First-principles data

AlGa4Cu3La2 (P-4m2, #115), neutral copper vacancy defect (VCu) (4-fold site), 30-atom cell, chemical potentials of the pure elements by r2SCAN+SOC -> defect formation energy 1.2 eV